## melt-quenched amorphous InGaZnO4 (quench rate 3 K/ps), O atom (of a hydroxyl; neighbours Ga at 1.94 Å (which has 6 O), Ga at 2.07 Å (5 O), Zn at 2.50 Å (5 O); H at 0.972 Å; 0.97 Å from the defect) at interstitial H (charge -1; as a hydroxyl; nearest metals Ga at 2.4 Å, Ga at 2.5 Å, Zn at 2.5 Å, Ga at 2.6 Å and In at 2.7 Å)
LAK on r2SCAN geometries results
remark: such values missed their lab check; a learned potential made the glass; metals trap two of the electrons, and in HSE06 such forms are almost never as stable as charge +1; includes a lasting rearrangement of the glass
quadrupole coupling C_Q of ¹⁷O: -6.54 MHz
field-gradient asymmetry η: 0.52